First-principles data

* Na$_{3}$Pb$_{2}$NbSe$_{6}$ in C2/m: r2SCAN+rVV10 theoretical smallest same-k valence-to-conduction gap with SOC 0.49 eV
* Na$_{2}$ReH$_{9}$ in Pnma: r²SCAN theoretical smallest same-k valence-to-conduction gap with SOC 5.41 eV